Simulation summary

compound & symmetry & system & experimental value & method & remark & low-frequency dielectric constant \\
\hline
SrAg$_{2}$Se$_{2}$ & I4/mmm & - & - & PBEsol & doubtful & 30.7 \\
Cd4O3S & I-42m & at 12 GPa & - & r2SCAN & doubtful & 14.8 \\
Na$_{3}$In$_{2}$GaO$_{6}$ & P-31m & - & - & PBEsol & - & 12.3 \\
Ag$_{3}$VSe$_{4}$ & P-43m & - & - & PBEsol & doubtful & 7.7 \\
double perovskite Cs$_{2}$NaScBr$_{6}$ & Fm-3m & - & - & r2SCAN & - & 8.1 \\
Na$_{4}$AuIBrCl & P2/m & ε_[001] = -1.6%, uniaxial & - & r2SCAN & - & 7.1 \\
CdBe$_{6}$S$_{7}$ & R3m & - & - & PBEsol & - & 7.9 \\
Sc4In3N7 & R3m & - & - & r2SCAN & - & 40.5 \\
RbKInF$_{5}$ & Pmmm & - & - & r2SCAN+D3(BJ)-ATM & - & 11.5 \\
LiZrRhPb & F-43m & - & - & PBEsol & - & 30.9 \\
PbMg₃TeSSe₂ & Cm & - & - & r2SCAN & - & 9.5 \\
Ge$_{3}$N$_{4}$ & I-43d & - & Ge3N4 (amorphous): static permittivity 8 (CVD film) & PBEsol & - & 12.3 \\